Simulation summary

TASK predicts that Zn2GaPN4 (space group I-4, No. 82) has a mean electron effective mass of 0.31 electron masses. r²SCAN gives AlNbO4 (aluminium niobate) (space group F-43m, No. 216) a mean electron effective mass of 2.39 electron masses. r²SCAN predicts that Ge7S2Se2Te3 (space group R-3m, No. 166) (remark: doubtful: the gap is so narrow that the bands may be inverted) has a mean electron effective mass of 0.14 electron masses. r2SCAN+SOC gives AgIn4AlSe8 (space group P-42m, No. 111) a mean electron effective mass of 0.16 electron masses. GGA-PBEsol predicts that CsScS2 (space group C2/c, No. 15) has a mean electron effective mass of 1.43 electron masses. r²SCAN gives Rb2TlKH4 (space group Cmmm, No. 65) a mean electron effective mass of 0.54 electron masses. HSE06+D3(BJ) gives Bi3SbTe4I4 (space group P3m1, No. 156) a mean electron effective mass of 0.37 electron masses. MVS predicts that LiSbTe2 (space group R-3m, No. 166) (remark: doubtful) has a mean electron effective mass of 0.30 electron masses. GGA-PBEsol predicts that CaNb2O6 (calcium metaniobate) (space group C2/m, No. 12) has a mean electron effective mass of 1.17 electron masses. GGA-PBEsol gives ZrSi3C4 (space group R3m, No. 160) a mean electron effective mass of 0.57 electron masses. PBEsol+D3 gives RbAgH2Cl4 (space group I222, No. 23) a mean electron effective mass of 0.45 electron masses. HISS gives In4PAsSb2 (space group Amm2, No. 38) a mean electron effective mass of 0.04 electron masses. LDA predicts that Al3As2Sb (space group I-4m2, No. 119) has a mean electron effective mass of 0.12 electron masses. mBJ predicts that LiCdPTe4 (space group I-4) has a mean electron effective mass of 0.94 electron masses. r²SCAN predicts that KY2NbO6 (space group C2/m, No. 12) (remark: doubtful) has a mean electron effective mass of 3.77 electron masses. GGA-PBEsol gives CsLiMgO2 (space group C2/m, No. 12) a mean electron effective mass of 0.38 electron masses. LDA predicts that Cs4HFBr2 (space group P2/m) has a mean electron effective mass of 0.62 electron masses. optPBE-vdW gives MgCdZn2Te2S2 (space group Cm, No. 8) a mean electron effective mass of 0.12 electron masses. GGA-PBEsol predicts that KC2S2 (space group I4/mmm, No. 139) has a mean electron effective mass of 1.54 electron masses. LDA predicts that KTlHfF6 (space group P312, No. 149) has a mean electron effective mass of 1.18 electron masses. MS-PBEl predicts that SrCO3 (strontium carbonate) (space group R3m, No. 160) has a mean electron effective mass of 0.85 electron masses. HSE06 gives AgCuMgSiTe4 (space group I-4, No. 82) a mean electron effective mass of 0.16 electron masses. LDA predicts that Ag2CdZrS4 (space group I-42m) has a mean electron effective mass of 0.86 electron masses. revTPSS gives Au3NbSeS2Te (space group Cm, No. 8) a mean electron effective mass of 0.27 electron masses.